First-principles data

Task: estimate the DFT (r2SCAN) result for cadmium gallium sulfide [C2/m].
Answer: total magnetic moment per atom 0.00 Bohr magnetons per atom

Q: What does DFT (r2SCAN) give for Sr(OH)I [Pnma]?
A: The total magnetic moment per atom is 0.00 Bohr magnetons per atom.

Q: What does r2SCAN+rVV10 give for Mg3Zr3N [Fd-3m] (remark: the magnetic order is undecided)?
A: The total magnetic moment per atom is 0.14 Bohr magnetons per atom.

Q: What does DFT (r2SCAN) give for ZrTi2Co3 [P-3m1]?
A: The total magnetic moment per atom is 0.46 Bohr magnetons per atom.

Q: What does r2SCANh give for Bi7AlGe6O24 [R3]?
A: The total magnetic moment per atom is 0.00 Bohr magnetons per atom.

Q: What does r2SCANh give for Ca23CuSn4O32 [Amm2] (remark: the magnetic order is undecided)?
A: The total magnetic moment per atom is 0.02 Bohr magnetons per atom.

Task: estimate the HSEsol result for Cs12BiHg12Sb11Se36 [Cm].
Answer: total magnetic moment per atom 0.00 Bohr magnetons per atom

Q: What does DFT (r2SCAN) give for BaMg9Rh2 [I41/amd]?
A: The total magnetic moment per atom is 0.00 Bohr magnetons per atom.